NbMoCuAl₃ [P6₃mc] | LDA (remark: doubtful: it includes the strain energy of another functional's geometry) | mixing energy relative to Nb₂CuAl₃ and Mo₂CuAl₃ in the P63/mmc structure -17.32 meV per atom